Zr3ZnC (space group Pm-3m)
functional: r2SCAN
compression modulus: 138 GPa

Hf2Ga3 (space group Fdd2)
functional: r2SCAN
net magnetization: 0.0 Bohr magnetons per atom